DFT results

Within PBEsol with a finer k-mesh on r2SCAN+rVV10 geometries, an MFM capacitor at V = 0 (film: Pca21 Hf0.5Zr0.5O2 (111), both electrodes: Ru (0001)) (6 cation planes thick, ordered alloy, hcp Ru strained to fit the film, abrupt single-domain model, polarization counted from cubic fluorite, polarized from bottom to top, with one added H atom just above cation plane 1 from the bottom (by its place in the cubic fluorite), one per 45 Å², neutral cell) (remark: not checked against measurements) is found to have a formation energy of the added H (relative to H2 at 0 K, uncorrected) of 0.41 eV.